Simulation summary

## Zr₃TiAs₄ (P3m1), external pressure of 7.5 GPa
DFT-PBEsol results
DOS within ~0.2 eV of E_F: 0.305 states/eV per atom

## PdAuIn4 (P4/mmm)
LAK results
calculated band gap: 0.00 eV

## Ta₂HfSiC₄ (P3m1)
N12-SX results
DOS within ~0.2 eV of E_F: 0.250 states/eV per atom

## Cu₉In₂Ge (P4/mmm), biaxial ε_∥ = -1%, (110) plane
HISS+SOC results
calculated band gap: 0.00 eV

## CsRb₂MnO₄ (I4̄2m)
SCAN results
remark: doubtful: it includes the strain energy of another functional's geometry
heat of formation: -1.89 eV atom⁻¹

## K₃AsP₂ (C2/c)
DFT-PBEsol results
d_min(K–first shell): 3.234 Å
d_max from K to its first coordination shell: 3.636 Å

## Ba2TeSe2 (I4/mmm)
DFT (LDA) results
calculated band gap: 1.08 eV

## Hf₄AuCu₂Ga (R3̄m)
r2SCAN+SOC results
DOS within ~0.2 eV of E_F: 0.807 states/eV per atom